With HSE06 hybrid DFT, we obtain for ScBO3 (space group #63) a calculated minimum direct energy gap of 5.75 eV.

Calculations on AuCaSF (space group #67) with HSE06 hybrid DFT yield a calculated minimum direct energy gap of 1.49 eV.

Calculations on Cr4ScCuS8 (space group #216) with HSE06 hybrid DFT yield a calculated minimum direct energy gap of 2.28 eV.

With DFT (PBEsol), we obtain for TcBaO3 (space group #221) a calculated minimum direct energy gap of 0.78 eV and a calculated band-gap energy (incl. SOC) of 0.45 eV.

With r2SCAN+U, we obtain for MnScTiO5 (space group Pbca) a calculated minimum direct energy gap of 1.67 eV.

With HSE06 hybrid DFT, we obtain for ReLiO4 (space group #216) a calculated minimum direct energy gap of 6.15 eV.

Calculations on GaInPb2Te5 (space group #61) with r2SCAN+rVV10 yield a calculated minimum direct energy gap of 1.22 eV.

Calculations on Cr2CaO4 (space group #51) with r2SCAN meta-GGA yield a calculated minimum direct energy gap of 2.82 eV.

Calculations on SnSb2Se3S (space group #26) with r2SCAN+rVV10 yield a calculated minimum direct energy gap of 0.92 eV.

Calculations on SrCoO2F (space group P21/m) with HSE06 hybrid DFT yield a calculated minimum direct energy gap of 3.43 eV and a theoretical density of 4.50 g/cm3.

With HSE06 hybrid DFT, we obtain for MnAlAs2O8 (space group #18) a calculated minimum direct energy gap of 3.41 eV, a theoretical density of 3.13 g/cm3 and an energy above the convex hull of competing phases of 58 meV/atom.

Calculations on AgSbTeS (space group #62) with HSE06 hybrid DFT yield a calculated minimum direct energy gap of 0.93 eV and a calculated band-gap energy (incl. SOC) of 0.77 eV.

With r2SCAN meta-GGA, we obtain for Li2Hg2O4 (space group #2) a calculated minimum direct energy gap of 0.98 eV.

Calculations on CdTe (space group #55) with HSE06+D3 yield a calculated minimum direct energy gap of 1.70 eV, a calculated band-gap energy (incl. SOC) of 1.44 eV, a theoretical density of 6.05 g/cm3 and an energy above the convex hull of competing phases of 31 meV/atom. Measurements on CdTe (F-43m) find a density of 5.85 g/cm³ (300 K). Measurements on CdTe (cubic, F-43m) find a band gap of 1.44 eV (direct). Measurements on CdTe (sphalerite, F-43m) find a band gap of 1.5 eV (at Γ).

Calculations on Ti2PtO6 (space group #58) with r2SCAN meta-GGA yield a calculated minimum direct energy gap of 0.96 eV.

With HSE06 hybrid DFT, we obtain for MgBaTe2 (space group #122) a calculated minimum direct energy gap of 2.58 eV, a calculated band-gap energy (incl. SOC) of 2.46 eV, a theoretical density of 4.60 g/cm3 and an energy above the convex hull of competing phases of 118 meV/atom.

With r2SCAN+U, we obtain for LiFe(SO4)F (space group P-1) a calculated minimum direct energy gap of 3.37 eV.

With HSE06 hybrid DFT, we obtain for CuAlSeS (space group Pna21) a calculated minimum direct energy gap of 2.82 eV, a theoretical density of 4.12 g/cm3 and an energy above the convex hull of competing phases of 8 meV/atom.

Calculations on MnNaAs (space group #129) with HSE06 hybrid DFT yield a calculated minimum direct energy gap of 1.87 eV.

Calculations on Mn4ZnS5 (space group #119) with HSE06 hybrid DFT yield a calculated minimum direct energy gap of 3.60 eV.

Calculations on ScSr2O3Cl (space group #12) with HSE06 hybrid DFT yield a calculated minimum direct energy gap of 5.63 eV.

Calculations on GaCuBi2O6 (space group #146) with HSE06 hybrid DFT yield a calculated minimum direct energy gap of 1.60 eV and a theoretical density of 8.95 g/cm3.

With r2SCAN meta-GGA, we obtain for Ti3AlN5 (space group #8) a calculated minimum direct energy gap of 1.80 eV.

With r2SCAN+rVV10, we obtain for Sc3Se5 (space group #2) a calculated minimum direct energy gap of 0.98 eV.

Calculations on GeNb2O7 (space group #2) with r2SCAN+rVV10 yield a calculated minimum direct energy gap of 3.02 eV.

With HSE06 hybrid DFT, we obtain for TcCu2F6 (space group #162) a calculated minimum direct energy gap of 1.91 eV.

Calculations on NiY2CaO5 (space group #62) with r2SCAN+U yield a calculated minimum direct energy gap of 3.71 eV.

Calculations on VMnSiO4 (space group #62) with r2SCAN+U yield a calculated minimum direct energy gap of 2.24 eV.

Calculations on Ni6O5F2 (space group #166) with r2SCAN+U+rVV10 yield a calculated minimum direct energy gap of 3.74 eV.

With r2SCAN+rVV10, we obtain for AlInSe2S (space group #36) a calculated minimum direct energy gap of 1.87 eV.

With r2SCAN meta-GGA, we obtain for FeGa2Sn (space group Pccn) a calculated minimum direct energy gap of 0.36 eV.

With r2SCAN meta-GGA, we obtain for Mo2AlCuN4 (space group #166) a calculated minimum direct energy gap of 1.28 eV.